harmonic transition-state theory on optB88-vdW//rev-vdW-DF2 predicts that the reaction WOCl3* → WOCl2* + Cl* on W(110) (remark: the same calculation in rev-vdW-DF2 missed its lab check on barriers; further bonds break past the saddle) has a log10 of the forward rate constant in s⁻¹ at 200 °C of 9.8, a log10 of the forward rate constant in s⁻¹ at 300 °C of 10.3, a log10 of the forward rate constant in s⁻¹ at 400 °C of 10.6 and a log10 of the reverse rate constant in s⁻¹ at 300 °C, per site at unit coverages of 7.3.

r2SCAN+rVV10 gives the etch step HCl(g) → Cl (on 1 Ti) + H (on 1 C) (HCl breaking its H-Cl bond) on bare TiC(100) (1.21 nm² cell) (remark: not checked against measurements; no saddle was found) an activation barrier relative to the initial state of 0.00 eV.